DFT results

When Mg4CaSi2 (space group P4_2/mnm, no. 136) is calculated with r2SCAN meta-GGA, the partial DOS of Ca 3d states at E_F per eV and Ca atom is 0.44 and the partial DOS of Si 3p states at E_F per eV and Si atom is 0.24. When CaLaMg2Ni (space group P4/mmm) is calculated with r2SCAN meta-GGA, the partial DOS of Ca 3d states at E_F per eV and Ca atom is 0.42, the partial DOS of La 5d states at E_F per eV and La atom is 0.66, the partial DOS of La 4f states at E_F per eV and La atom is 0.11 and the partial DOS of Ni 3d states at E_F per eV and Ni atom is 0.24. When PuSrGe (space group P4/nmm, no. 129) is calculated with r2SCAN meta-GGA, the partial DOS of Sr 4d states at E_F per eV and Sr atom is 0.28, the partial DOS of Pu 6d states at E_F per eV and Pu atom is 0.46, the partial DOS of Pu 5f states at E_F per eV and Pu atom is 1.96, the partial DOS of Ge 4s states at E_F per eV and Ge atom is 0.017 and the partial DOS of Ge 4p states at E_F per eV and Ge atom is 0.24. We ran r2SCAN meta-GGA on Ca5Pd2Si (space group I4/mcm) and found that its partial DOS of Ca 3d states at E_F per eV and Ca atom is 0.38, its partial DOS of Pd 4d states at E_F per eV and Pd atom is 0.083 and its partial DOS of Si 3p states at E_F per eV and Si atom is 0.50. We ran r2SCAN meta-GGA on La2RuIr3Ge4 (space group P-4m2) and found that its partial DOS of La 5d states at E_F per eV and La atom is 0.59, its partial DOS of La 4f states at E_F per eV and La atom is 0.081, its partial DOS of Ru 4d states at E_F per eV and Ru atom is 0.46, its partial DOS of Ir 5d states at E_F per eV and Ir atom is 0.40, its partial DOS of Ge 4s states at E_F per eV and Ge atom is 0.037 and its partial DOS of Ge 4p states at E_F per eV and Ge atom is 0.33. When Ga5FeU (space group P4/mmm, no. 123) is calculated with r2SCAN meta-GGA, the partial DOS of U 6d states at E_F per eV and U atom is 0.25, the partial DOS of U 5f states at E_F per eV and U atom is 0.92, the partial DOS of Fe 3d states at E_F per eV and Fe atom is 0.98, the partial DOS of Ga 4s states at E_F per eV and Ga atom is 0.025 and the partial DOS of Ga 4p states at E_F per eV and Ga atom is 0.17. We ran r2SCAN meta-GGA on CuPd6Co2 (space group P-6m2, no. 187) and found that its partial DOS of Co 3d states at E_F per eV and Co atom is 1.27, its partial DOS of Pd 4d states at E_F per eV and Pd atom is 0.65 and its partial DOS of Cu 3d states at E_F per eV and Cu atom is 0.16. We ran r2SCAN meta-GGA on La3Pd5Si (space group Imma) and found that its partial DOS of La 5d states at E_F per eV and La atom is 0.63, its partial DOS of La 4f states at E_F per eV and La atom is 0.059, its partial DOS of Pd 4d states at E_F per eV and Pd atom is 0.15 and its partial DOS of Si 3p states at E_F per eV and Si atom is 0.46. We ran r2SCAN meta-GGA on Ca2Ir3Al9 (space group Cmcm) and found that its partial DOS of Ca 3d states at E_F per eV and Ca atom is 0.38, its partial DOS of Ir 5d states at E_F per eV and Ir atom is 0.28 and its partial DOS of Al 3p states at E_F per eV and Al atom is 0.26. We ran r2SCAN meta-GGA on PdSe2 (space group C2/m) and found that its partial DOS of Pd 4d states at E_F per eV and Pd atom is 0.46 and its partial DOS of Se 4p states at E_F per eV and Se atom is 0.42. When Mg3Sc6O (space group R-3m, no. 166) is calculated with r2SCAN meta-GGA, the partial DOS of Sc 3d states at E_F per eV and Sc atom is 1.13 and the partial DOS of O 2p states at E_F per eV and O atom is 0.045. When Sn4Cu3PdCa2 (space group P-4m2, no. 115) is calculated with r2SCAN meta-GGA, the partial DOS of Ca 3d states at E_F per eV and Ca atom is 0.37, the partial DOS of Pd 4d states at E_F per eV and Pd atom is 0.31, the partial DOS of Cu 3d states at E_F per eV and Cu atom is 0.12, the partial DOS of Sn 5s states at E_F per eV and Sn atom is 0.073 and the partial DOS of Sn 5p states at E_F per eV and Sn atom is 0.52. We ran r2SCAN meta-GGA on Zn4PdCa5 (space group P4/mmm, no. 123) and found that its partial DOS of Ca 3d states at E_F per eV and Ca atom is 0.51, its partial DOS of Pd 4d states at E_F per eV and Pd atom is 0.060 and its partial DOS of Zn 3d states at E_F per eV and Zn atom is 0.005. We ran r2SCAN meta-GGA on Pd2Mg5Sr (space group Immm, no. 71) and found that its partial DOS of Sr 4d states at E_F per eV and Sr atom is 0.96 and its partial DOS of Pd 4d states at E_F per eV and Pd atom is 0.13. We ran r2SCAN meta-GGA on RhFeCr2N (space group Pmm2, no. 25) and found that its partial DOS of Cr 3d states at E_F per eV and Cr atom is 0.69, its partial DOS of Fe 3d states at E_F per eV and Fe atom is 0.63, its partial DOS of Rh 4d states at E_F per eV and Rh atom is 0.51 and its partial DOS of N 2p states at E_F per eV and N atom is 0.11. When Ti8GeBi2 (space group C2/m, no. 12) is calculated with r2SCAN meta-GGA, the partial DOS of Ti 3d states at E_F per eV and Ti atom is 0.81, the partial DOS of Ge 4s states at E_F per eV and Ge atom is 0.009, the partial DOS of Ge 4p states at E_F per eV and Ge atom is 0.069, the partial DOS of Bi 6s states at E_F per eV and Bi atom is 0.012 and the partial DOS of Bi 6p states at E_F per eV and Bi atom is 0.074. We ran r2SCAN meta-GGA on Hf4N (space group Pm-3m, no. 221) and found that its partial DOS of Hf 5d states at E_F per eV and Hf atom is 0.85 and its partial DOS of N 2p states at E_F per eV and N atom is 0.042. We ran r2SCAN meta-GGA on Zn2CuNi (space group P4/mmm, no. 123) and found that its partial DOS of Ni 3d states at E_F per eV and Ni atom is 0.69, its partial DOS of Cu 3d states at E_F per eV and Cu atom is 0.11 and its partial DOS of Zn 3d states at E_F per eV and Zn atom is 0.010. We ran r2SCAN meta-GGA on InPdTm (space group P-62m, no. 189) and found that its partial DOS of Tm 5d states at E_F per eV and Tm atom is 0.94, its partial DOS of Pd 4d states at E_F per eV and Pd atom is 0.16, its partial DOS of In 5s states at E_F per eV and In atom is 0.026 and its partial DOS of In 5p states at E_F per eV and In atom is 0.70. When Cu3ZnGe (space group P-1) is calculated with r2SCAN meta-GGA, the partial DOS of Cu 3d states at E_F per eV and Cu atom is 0.077, the partial DOS of Zn 3d states at E_F per eV and Zn atom is 0.007, the partial DOS of Ge 4s states at E_F per eV and Ge atom is 0.053 and the partial DOS of Ge 4p states at E_F per eV and Ge atom is 0.35. When GaPt2BaGe (space group I4mm, no. 107) is calculated with r2SCAN meta-GGA, the partial DOS of Ba 5d states at E_F per eV and Ba atom is 0.30, the partial DOS of Pt 5d states at E_F per eV and Pt atom is 0.36, the partial DOS of Ga 4s states at E_F per eV and Ga atom is 0.073, the partial DOS of Ga 4p states at E_F per eV and Ga atom is 0.45, the partial DOS of Ge 4s states at E_F per eV and Ge atom is 0.062 and the partial DOS of Ge 4p states at E_F per eV and Ge atom is 0.47. When AlAu8Hf2 (space group Immm, no. 71) is calculated with r2SCAN meta-GGA, the partial DOS of Hf 5d states at E_F per eV and Hf atom is 0.68, the partial DOS of Au 5d states at E_F per eV and Au atom is 0.068 and the partial DOS of Al 3p states at E_F per eV and Al atom is 0.18. When Hf2RuGa3 (space group P63/mmc) is calculated with r2SCAN meta-GGA, the partial DOS of Hf 5d states at E_F per eV and Hf atom is 1.06, the partial DOS of Ru 4d states at E_F per eV and Ru atom is 0.83, the partial DOS of Ga 4s states at E_F per eV and Ga atom is 0.015 and the partial DOS of Ga 4p states at E_F per eV and Ga atom is 0.12. When ordered Ba0.2Sr0.8In (space group P4/mmm, no. 123) is calculated with r2SCAN meta-GGA, the partial DOS of Ba 5d states at E_F per eV and Ba atom is 0.18, the partial DOS of Sr 4d states at E_F per eV and Sr atom is 0.17, the partial DOS of In 5s states at E_F per eV and In atom is 0.028 and the partial DOS of In 5p states at E_F per eV and In atom is 0.25. When Sc6AlAs2Se3 (space group C2/m) is calculated with r2SCAN meta-GGA, the partial DOS of Sc 3d states at E_F per eV and Sc atom is 0.47, the partial DOS of Al 3p states at E_F per eV and Al atom is 0.33, the partial DOS of As 4s states at E_F per eV and As atom is 0.002, the partial DOS of As 4p states at E_F per eV and As atom is 0.055 and the partial DOS of Se 4p states at E_F per eV and Se atom is 0.056. When Ga5CuIrLa (space group Imm2, no. 44) is calculated with r2SCAN meta-GGA, the partial DOS of La 5d states at E_F per eV and La atom is 0.53, the partial DOS of La 4f states at E_F per eV and La atom is 0.13, the partial DOS of Ir 5d states at E_F per eV and Ir atom is 0.40, the partial DOS of Cu 3d states at E_F per eV and Cu atom is 0.11, the partial DOS of Ga 4s states at E_F per eV and Ga atom is 0.055 and the partial DOS of Ga 4p states at E_F per eV and Ga atom is 0.23. When InZnHf4C2 (space group P-6m2, no. 187) is calculated with r2SCAN meta-GGA, the partial DOS of Hf 5d states at E_F per eV and Hf atom is 0.61, the partial DOS of Zn 3d states at E_F per eV and Zn atom is 0.016, the partial DOS of In 5s states at E_F per eV and In atom is 0.028, the partial DOS of In 5p states at E_F per eV and In atom is 0.17 and the partial DOS of C 2p states at E_F per eV and C atom is 0.086. When AuAgPd2Mg4 (space group R-3m, no. 166) is calculated with r2SCAN meta-GGA, the partial DOS of Pd 4d states at E_F per eV and Pd atom is 0.16, the partial DOS of Ag 4d states at E_F per eV and Ag atom is 0.034 and the partial DOS of Au 5d states at E_F per eV and Au atom is 0.057. We ran r2SCAN meta-GGA on CoMnSrAs2 (space group I-4m2, no. 119) and found that its partial DOS of Sr 4d states at E_F per eV and Sr atom is 0.036, its partial DOS of Mn 3d states at E_F per eV and Mn atom is 0.11, its partial DOS of Co 3d states at E_F per eV and Co atom is 0.28, its partial DOS of As 4s states at E_F per eV and As atom is 0.004 and its partial DOS of As 4p states at E_F per eV and As atom is 0.10. We ran r2SCAN meta-GGA on Mn5Rh (space group Amm2) and found that its partial DOS of Mn 3d states at E_F per eV and Mn atom is 0.47 and its partial DOS of Rh 4d states at E_F per eV and Rh atom is 0.35. When Zn2La2Ge (space group C2/m, no. 12) is calculated with r2SCAN meta-GGA, the partial DOS of La 5d states at E_F per eV and La atom is 0.47, the partial DOS of La 4f states at E_F per eV and La atom is 0.047, the partial DOS of Zn 3d states at E_F per eV and Zn atom is 0.005, the partial DOS of Ge 4s states at E_F per eV and Ge atom is 0.014 and the partial DOS of Ge 4p states at E_F per eV and Ge atom is 0.097. When Mn2Ti3 (space group P4/mmm, no. 123) is calculated with r2SCAN meta-GGA, the partial DOS of Ti 3d states at E_F per eV and Ti atom is 0.83 and the partial DOS of Mn 3d states at E_F per eV and Mn atom is 0.89.